We ran PET-OMat-S+D3(BJ) (machine-learned potential) on a neutral P-on-In antisite (site 2 of 6) in In6N4PAs (space group P3m1) (36-atom cell, from the pure elements) and found that its formation energy E_f is 0.71 eV.

When a neutral Rb-on-K antisite defect in H4KMgRb (space group I4mm, No. 107) (63-atom cell, from the pure elements) is calculated with r²SCAN+D3(BJ), the formation energy E_f is 0.06 eV.

We ran PBEsol on a neutral Pt-on-Ag antisite in Zr4PtAg (space group P4/mmm) (24-atom cell, from the pure elements) and found that its formation energy E_f is -1.66 eV.

We ran r²SCAN on Va_Au^{0} in tetragonal Pd5AuCu2 intermetallic (space group I4/mmm) (32-atom cell, from the pure elements) and found that its formation energy E_f is 1.44 eV.

We ran PBEsol on a neutral Sb vacancy in Y5Sb3 (space group P63/mcm) (32-atom cell, Sb-rich) and found that its formation energy E_f is 4.23 eV.

We ran r²SCAN+D3(BJ) on Va_Sc^{0} (site 3 of 3) in tetragonal Sc5Ag4In intermetallic (space group P4/mmm) (40-atom cell, from the pure elements) (remark: doubtful: it includes the strain energy of another functional's geometry) and found that its formation energy E_f is 1.87 eV.

We ran PET-OMat-S (machine-learned potential) on Mo_V^{0} (next to 2 S and 4 Se) in orthorhombic MoVS3Se (space group Pmm2) (24-atom cell, from the pure elements) (remark: doubtful: it includes the strain energy of another functional's geometry) and found that its formation energy E_f is -0.05 eV.

We ran PET-MAD-S 1.6 (machine-learned potential) on Pt_In^{0} in tetragonal SrPt2ZnIn intermetallic (space group I-4m2) (25-atom cell, from the pure elements) and found that its formation energy E_f is 0.85 eV.